DFT results

* BaSrAgAu (space group F4̄3m): r2SCAN meta-GGA ħω_p 4.45 eV, r.m.s. Fermi speed 5.57 ×10⁵ m/s, ρλ 14.2 ×10⁻¹⁶ Ω m²
* ordered CaI₁.₅Cl₀.₅ (space group C2/m): r2SCAN+rVV10 electron effective mass m* (in-plane) 0.67 mₑ, m_e* (DOS) 1.2 mₑ, conduction-band effective DOS at 300 K 3.3e+19 cm⁻³, spacing of the two lowest CBs 0.18 eV, effective mass (holes) 2.3 mₑ, in-plane hole mass 2.5 mₑ
* CaNi₄P₂ (space group P4₂/mnm): r2SCAN meta-GGA imaginary part of the interband dielectric function at 0.5 eV 105, imaginary part of the interband dielectric function at 0.75 eV 47, imaginary part of the interband dielectric function at 1 eV 39, imaginary part of the interband dielectric function at 1.25 eV 28, imaginary part of the interband dielectric function at 1.5 eV 19, imaginary part of the interband dielectric function at 2 eV 14
* CsGaS₂-mC16 (space group C2/c): r2SCAN+rVV10 bulk modulus B 19 GPa
* Zr3Rh2Cu (space group Cmmm): r2SCAN meta-GGA mean Bader charge on zirconium atoms 1.49 e, mean Bader charge on rhodium atoms -1.70 e, mean Bader charge on copper atoms -1.08 e
* Au₂ZrSn (space group I4/mmm): r2SCAN meta-GGA Zr-site V_zz 1.27 ×10²¹ V/m², zirconium electric field gradient (EFG) asymmetry parameter 0.00, abs(C_Q) for Zr 5.38 MHz, highest zero-field quadrupole resonance frequency of the Zr nuclei 1.62 MHz, Sn-site V_zz 28.8 ×10²¹ V/m², tin electric field gradient (EFG) asymmetry parameter 0.00
* KNa₂BO₃ (space group Pmmn): r2SCAN meta-GGA splitting of the top two valence bands 0.03 eV
* Ba₂ScNbS₆ (space group R3̄m): r2SCAN meta-GGA atomic volume 24.6 Å³/atom
* RbTlGeOS₂ (space group C2/m): r2SCAN+rVV10 nearest-neighbour Ge–O distance 1.84 Å, nearest-neighbour Ge–S distance 2.15 Å, nearest-neighbour Tl–S distance 2.88 Å, nearest-neighbour Rb–O distance 3.10 Å
* CsAc(CO3)2 (space group C2/c): r2SCAN shifted to the HSE06 gap RI at 589 nm (22° from the c axis) 1.59, refractive index n_b at 589 nm 1.66, index of refraction at 589 nm along a principal axis tilted 45° from a 1.69
* Ag3Au12Al (space group P4/mmm): r2SCAN meta-GGA volume-normalised absorption cross-section of a small spherical particle in water over 400–700 nm 30 μm²/μm³, volume-normalised absorption cross-section of a small spherical particle in water over 700–1350 nm 1.2 μm²/μm³
* ordered Zr₀.₇₅Ti₀.₂₅ (space group Imm2): r2SCAN meta-GGA ħω_p 3.71 eV, r.m.s. Fermi speed 3.56 ×10⁵ m/s, ρλ 14.2 ×10⁻¹⁶ Ω m², smallest principal plasma frequency 3.56 eV, largest intraband plasma frequency 3.81 eV, ρλ along the most favorable axis 13.8 ×10⁻¹⁶ Ω m²
* Pd6GaAl (space group Cmmm): r2SCAN meta-GGA nearest-neighbour Pd–Al distance 2.51 Å, nearest-neighbour Pd–Ga distance 2.51 Å
* GaBF4 (space group Pnma): r2SCAN meta-GGA number of electrons in occupied 4s states per Ga atom 1.9, occupied Ga 4s band centre relative to the VBM -0.85 eV, number of electrons in occupied 4p states per Ga atom 0.4, occupied Ga 4p band centre relative to the VBM -4.10 eV, number of electrons in occupied 2p states per B atom 0.8, occupied B 2p band centre relative to the VBM -6.15 eV
* FrNiCoF₆ (space group Imma): r2SCAN+U fully spin-polarised energy range at the top of the valence band 0.13 eV, energy of the other spin channel's band edge above the conduction band minimum 3.66 eV
* MgNiIn4 (space group Cmcm): r2SCAN meta-GGA Mg-site V_zz 1.54 ×10²¹ V/m², magnesium electric field gradient (EFG) asymmetry parameter 0.04, abs(C_Q) for Mg 7.39 MHz, highest zero-field quadrupole resonance frequency of the Mg nuclei 2.22 MHz, Ni-site V_zz -0.88 ×10²¹ V/m², nickel electric field gradient (EFG) asymmetry parameter 0.67
* Er3CoSi3 (space group C2/m): HSE06 hybrid DFT (remark: 4f levels left out) theoretical electronic band gap 0.00 eV
* ZrCoP (space group Pnma): r2SCAN meta-GGA volume-normalised absorption cross-section of a small spherical particle in water over 400–700 nm 12 μm²/μm³, volume-normalised absorption cross-section of a small spherical particle in water over 700–1350 nm 3.3 μm²/μm³
* SnBS₃ (space group P2₁/c): r2SCAN+rVV10 electron effective mass m* (in-plane) 0.37 mₑ, m_e* (DOS) 1.3 mₑ, conduction-band effective DOS at 300 K 3.5e+19 cm⁻³, spacing of the two lowest CBs 0.00 eV, effective mass (holes) 1.6 mₑ, in-plane hole mass 1.3 mₑ
* Cs2TlRh3F12 (space group R-3m): r2SCAN meta-GGA atomic volume 17.2 Å³/atom
* Na₃VBr₆ (space group C2): r2SCAN+U+rVV10 magnetization M 0.20 μ_B/atom
* Cs2ReClF5 (space group I4mm): r2SCAN meta-GGA Bader volume averaged over Cs sites 36.2 Å3, Bader volume averaged over Re sites 11.7 Å3, Bader volume averaged over Cl sites 29.4 Å3, Bader volume averaged over F sites 16.7 Å3
* CrMnAl₄ (space group P4/mmm): r2SCAN meta-GGA ħω_p 4.09 eV, r.m.s. Fermi speed 5.41 ×10⁵ m/s, ρλ 17.2 ×10⁻¹⁶ Ω m², smallest principal plasma frequency 1.72 eV, largest intraband plasma frequency 4.86 eV, ρλ along the most favorable axis 12.1 ×10⁻¹⁶ Ω m²
* MnNi₆Ge (space group P4/mmm): r2SCAN meta-GGA shear elastic modulus 91.6 GPa, elastic modulus (E) 238 GPa, Poisson's ratio 0.30, volumetric mass density 8.95 g/cm³, K 197 GPa, universal anisotropic index 0.98
* Rb3Cl2F (space group Immm): HSE06 hybrid DFT theoretical direct band gap 6.31 eV, theoretical band gap with SOC 6.28 eV
* EuAu₂GeSi (space group I4mm): r2SCAN meta-GGA nearest-neighbour Ge–Si distance 2.39 Å, nearest-neighbour Au–Si distance 2.53 Å, nearest-neighbour Eu–Ge distance 3.31 Å
* WC-type NbN (space group P-6m2): r2SCAN meta-GGA number of electrons in occupied 4d states per Nb atom 3.5, Nb 4d-band center vs. E_F (occupied states) -3.49 eV, number of electrons in occupied 2p states per N atom 4.1, N 2p-band center vs. E_F (occupied states) -5.07 eV
* HoMoC₂ (space group Pnma): r2SCAN meta-GGA (remark: metallic, and in good metals electrons carry most of the heat) B/G ratio 1.83, longitudinal wave speed c_L 6.30 km s⁻¹, shear-wave speed c_s 3.55 km s⁻¹, average acoustic velocity 3.94 km s⁻¹, characteristic Debye temperature Θ 502 K, minimum lattice thermal conductivity 1.4 W/m·K
* AgCrHfSe₄ (space group Imma): r2SCAN meta-GGA Ag-site V_zz -3.34 ×10²¹ V/m², silver electric field gradient (EFG) asymmetry parameter 0.79, Cr-site V_zz -0.97 ×10²¹ V/m², chromium electric field gradient (EFG) asymmetry parameter 0.72, abs(C_Q) for Cr 3.52 MHz, highest zero-field quadrupole resonance frequency of the Cr nuclei 1.91 MHz
* MgVRh (space group I4/mmm): r2SCAN meta-GGA Mg-site V_zz 0.72 ×10²¹ V/m², magnesium electric field gradient (EFG) asymmetry parameter 0.00, abs(C_Q) for Mg 3.44 MHz, highest zero-field quadrupole resonance frequency of the Mg nuclei 1.03 MHz, V-site V_zz 0.48 ×10²¹ V/m², vanadium electric field gradient (EFG) asymmetry parameter 0.00
* CsCeZnS₃ (space group Cmcm): r2SCAN+rVV10 distance to the convex hull 0.0 meV atom⁻¹, cohesive energy E_c 4.42 eV/atom, volumetric mass density 4.20 g/cm³
* NaRaSc(BO₃)₂ (space group R3̄): r2SCAN meta-GGA splitting of the top two valence bands 0.20 eV